Formula & Symmetry & System & Method & Mean nearest-neighbour distance [Å] & Separation of the film's two opposite outermost atomic planes [Å] & Minimum nearest-neighbour distance [Å] \\
\hline
lutetium sulfide(0001) surface & R$\bar{3}$c & 9.0 Å film & DFT-PBEsol & 2.605 & 6.052 & 2.543 \\